First-principles data

Task: estimate the DFT (r2SCAN) result for an O atom (bonded to 1 In, 1 Ga and 1 Zn; 3.80 Å from the defect) at interstitial H (charge +1; as a hydroxyl; nearest metals Zn at 2.4 Å, Zn at 2.4 Å, Ga at 2.7 Å, In at 2.9 Å and Zn at 3.4 Å) in low-density amorphous InGaZnO4 (4.75 g/cm³) (remark: such values missed their lab check; a learned potential made the glass).
Answer: quadrupole coupling C_Q of ¹⁷O 4.47 MHz and field-gradient asymmetry η 0.69